Calculated properties

HSE06+D3(BJ) gives Al$_2$B$_3$N$_4$As (Imm2) a calculated band gap of 0.00 eV. HSE06 predicts that NiIrGe$_2$ (P2$_1$/m) has a calculated band gap of 0.00 eV. GW (G0W0 from r²SCAN) predicts that C18H12ClN3O3 (P-1) has a calculated band gap of 3.97 eV. optB88-vdW predicts that CdSnBi$_2$ (Pmmn) (fixed HgSnBi$_2$ cell) has a calculated band gap of 0.00 eV.